Simulation summary

According to r2SCAN, hexagonal SrCuGe (P6₃/mmc, No. 194) has an electrical resistivity at 300 K of 26.4 μΩ cm. At the PBEsol+SOC level, TiNi6Cd (P4/mmm) shows a density of electronic states g(E) within roughly 0.2 eV on either side of the Fermi level of 1.048 states/eV per atom, a largest on-site spin moment of 0.241 μB and a largest single-atom μ_orb (magnitude) of 0.026 μB. At the LDA level, tetragonal Hf₃TiCN₃ (P4/mmm, No. 123) shows a density of electronic states g(E) within roughly 0.2 eV on either side of the Fermi level of 0.301 states/eV per atom. At the PBEsol level, tetragonal LaCuBi₂ (P4/nmm, No. 129) shows a bulk modulus of 65 GPa. At the r2SCAN level, rhombohedral GaBAs₂ (R3m, No. 160) (+1% equibiaxial strain in (10-10)) shows a strain-induced change in total energy of 2.484 meV atom⁻¹ and an average in-plane stress (tensile positive) of 2.189 GPa. At the HSE06 level, cubic ordered Ti₃In₀.₅Ga₀.₅N (Fm-3m, No. 225) (remark: doubtful: the cell and its end members may not have kept one structure) shows an enthalpy of mixing ΔH_mix from the Pm-3m end members Ti₃InN and Ti₃GaN of 8.276 meV atom⁻¹. In the lab, unstrained MgSiO3 (phase not stated) shows a static permittivity of 6 (ceramic, at 1 MHz). At the r2SCAN level, magnesium metasilicate post-perovskite (Cmcm, No. 63) (-1% [010] uniaxial strain) shows a static k value of 13.7. According to MACE-MPA-0 (machine-learned potential), trigonal La₂LuO₃ (P-3m1, No. 164) has a bulk modulus of 128 GPa. According to PET-OMat-S (machine-learned potential), orthorhombic BaCu₂HfS₄ (I222, No. 23) (-2.4% [100] uniaxial strain) has a cell volume per atom of 24.4 Å³/atom. At the LDA level, cubic ScCu₄Cd (F-43m, No. 216) (in the ScCu₄In lattice) shows a density of electronic states g(E) within roughly 0.2 eV on either side of the Fermi level of 0.499 states/eV per atom. At the PBEsol level, orthorhombic ordered CsFe₂Se₁.₅S₀.₅ (Amm2, No. 38) shows a bulk modulus of 62 GPa. At the rev-vdW-DF2 level, trigonal In₆P₅Sb (P3m1, No. 156) (remark: doubtful: it includes the strain energy of another functional's geometry) shows a formation energy per atom of -0.13 eV per atom.